{"compound": "GaZn2YMg", "space_group": "I-4m2, No. 119", "system": "constrained to the MgYZn2Pb lattice", "method": "r2SCAN", "DOS within ~0.2 eV of EF [states/eV per atom]": 0.467}
{"compound": "Ta3Ti3Ge2Si", "space_group": "P-62m", "system": "on the lattice of Zr3Ti3Ge2Si", "method": "HSE06", "DOS within ~0.2 eV of EF [states/eV per atom]": 0.465}
{"compound": "Lu2AsBi", "space_group": "R-3m, No. 166", "method": "HSE06", "DOS within ~0.2 eV of EF [states/eV per atom]": 0.116, "G_VRH [GPa]": 47.19, "VRH Young's modulus [GPa]": 115.6, "single-crystal elastic constant C11 [GPa]": 125.6, "single-crystal elastic constant C12 [GPa]": 34.23, "single-crystal elastic constant C13 [GPa]": 47.20}
{"compound": "Au4Nb3TaLa2", "space_group": "C222, No. 21", "method": "r2SCAN", "DOS within ~0.2 eV of EF [states/eV per atom]": 1.268}
{"compound": "GaCoMn2", "space_group": "F-43m, No. 216", "system": "(001) in-plane biaxial strain of +3.6%", "method": "HSE06", "DOS within ~0.2 eV of EF [states/eV per atom]": 0.259, "degree of spin polarisation around EF [%]": -5.45, "largest local magnetic moment (spin contribution) [μ_B]": 4.216, "strain energy per atom [meV per atom]": -7.562, "⟨σ∥⟩ (tension positive) [GPa]": 1.031}
{"compound": "Ag2LaSrAs2", "space_group": "P-3m1, No. 164", "method": "r2SCAN", "DOS within ~0.2 eV of EF [states/eV per atom]": 0.355, "unscreened plasma energy averaged over polarisation directions [eV]": 2.568, "bare in-plane plasma frequency ωp,ab [eV]": 3.005, "bare c-axis plasma frequency ωp,c [eV]": 1.312, "directionally averaged resistivity–mean free path product [10⁻¹⁶ Ω m²]": 31.57, "in-plane ρ0 × λ (⊥ c) [10⁻¹⁶ Ω m²]": 23.60}
{"compound": "PtTaHfSe6", "space_group": "P3m1, No. 156", "method": "PBEsol", "DOS within ~0.2 eV of EF [states/eV per atom]": 0.291}
{"compound": "Ge3Se", "space_group": "Cmcm", "method": "optPBE-vdW", "DOS within ~0.2 eV of EF [states/eV per atom]": 0.494}
{"compound": "Sn3Si5", "space_group": "R3m", "system": "on the lattice of Ge3Si5", "method": "r2SCAN", "DOS within ~0.2 eV of EF [states/eV per atom]": 0.198}
{"compound": "D022 Ni3Nb", "method": "r2SCAN", "DOS within ~0.2 eV of EF [states/eV per atom]": 0.396, "Fermi velocity averaged over the Fermi surface [10⁵ m/s]": 4.212}
{"compound": "CoRhMnSi", "space_group": "F-43m, No. 216", "method": "r2SCAN", "DOS within ~0.2 eV of EF [states/eV per atom]": 0.234, "Fermi velocity averaged over the Fermi surface [10⁵ m/s]": 6.900, "degree of spin polarisation around EF [%]": 93.32, "largest local magnetic moment (spin contribution) [μ_B]": 3.533}
{"compound": "4H-Ag", "space_group": "P63/mmc", "system": "+2.4% uniaxial strain along [11-20]", "method": "TM", "DOS within ~0.2 eV of EF [states/eV per atom]": 0.277, "Fermi velocity averaged over the Fermi surface [10⁵ m/s]": 13.33, "strain energy per atom [meV per atom]": 3.309, "uniaxial stress (tension positive) [GPa]": 2.384}
{"compound": "InZn2PdSr", "space_group": "Imm2, No. 44", "method": "HSEsol", "DOS within ~0.2 eV of EF [states/eV per atom]": 0.467}
{"compound": "Ti2NbHfN4", "space_group": "Cmmm, No. 65", "method": "HISS", "remark": "doubtful: the k-mesh, or the interpolation on it, may be too coarse", "DOS within ~0.2 eV of EF [states/eV per atom]": 0.355}
{"compound": "Mo2NbHf", "space_group": "Pm, No. 6", "method": "revTPSS", "DOS within ~0.2 eV of EF [states/eV per atom]": 0.966, "Fermi velocity averaged over the Fermi surface [10⁵ m/s]": 4.483}
{"compound": "Cd2AgSc", "space_group": "Fm-3m, No. 225", "system": "(111) in-plane biaxial strain of +0.8%", "method": "WC", "DOS within ~0.2 eV of EF [states/eV per atom]": 0.461, "Fermi velocity averaged over the Fermi surface [10⁵ m/s]": 5.631}
{"compound": "D019 Co3W", "space_group": "P6_3/mmc, No. 194", "system": "-3% biaxial strain in (0001), no Poisson relaxation", "method": "LDA", "DOS within ~0.2 eV of EF [states/eV per atom]": 1.018, "largest local magnetic moment (spin contribution) [μ_B]": 0.001}
{"compound": "AgPd5Te", "space_group": "P4/mmm, No. 123", "method": "LDA", "DOS within ~0.2 eV of EF [states/eV per atom]": 0.497}
{"compound": "ZnZr2Mg", "space_group": "P4/mmm, No. 123", "method": "MS2", "DOS within ~0.2 eV of EF [states/eV per atom]": 0.864}
{"compound": "ZnNi2FeN", "space_group": "P4/mmm, No. 123", "method": "r2SCAN", "remark": "doubtful: two programs disagree under PBEsol", "DOS within ~0.2 eV of EF [states/eV per atom]": 0.460, "degree of spin polarisation around EF [%]": -24.11}
{"compound": "SrHg3Ga", "space_group": "I4mm", "system": "-1.5% uniaxial strain along [100]", "method": "HSE06", "DOS within ~0.2 eV of EF [states/eV per atom]": 0.366, "strain energy per atom [meV per atom]": 1.029, "uniaxial stress (tension positive) [GPa]": -0.873}
{"compound": "MnPd5P", "space_group": "P4/mmm", "method": "HSE06", "DOS within ~0.2 eV of EF [states/eV per atom]": 0.211, "degree of spin polarisation around EF [%]": 34.09, "largest local magnetic moment (spin contribution) [μ_B]": 4.532}
{"compound": "ε-tricobalt nitride", "method": "PBEsol+SOC", "DOS within ~0.2 eV of EF [states/eV per atom]": 1.241, "largest local magnetic moment (spin contribution) [μ_B]": 0.916, "largest orbital moment magnitude on any atom [μ_B]": 0.032}
{"compound": "Ta3S2", "space_group": "I4/mmm, No. 139", "method": "r2SCAN", "DOS within ~0.2 eV of EF [states/eV per atom]": 0.417}